Compound	System	Functional	Remark	log10 of the forward turnover frequency in s⁻¹ at 400 °C, neglecting the reverse reaction
bare Mo(110) surface	reaction [O]* + MoF6 → F* + [O]MoF5* at a full inhibitor layer of acetic acid (bound by AcOH → C2H3O* + O* + ½ H2; 3.9 per nm²), A = 1.54 nm², P = 10 Pa	transition-state theory on rev-vdW-DF2//r²SCAN+rVV10	not checked against measurements; the adsorbed precursor is ionized, so this holds only at about one per cell; with estimated vibrations	4.1